Computed values

Crystal, Space group, System, Method, Result
lanthanum silver oxysulfide (LaAgOS), P4/nmm, -, hybrid DFT (HSE06), calculated band-gap energy 2.41 eV
"InP: InP with 3 P removed, in charge state +1, structure 6d76cd", -, -, DFT (r2SCAN), ΔE vs. initial structure -0.33 eV
defect chalcopyrite mercury gallium telluride, -, -, r2SCAN+rVV10, total magnetic moment per atom 0.00 Bohr magnetons per atom
Li₂ZnF₄, P4₁22, Mg at the Li position (Mg(Li)), "r2SCAN, against HSE06's band edges", "dopant donor level below the CBM 1.82 eV; min(E_T − E_V, E_C − E_T) for the deepest defect level 1.82 eV"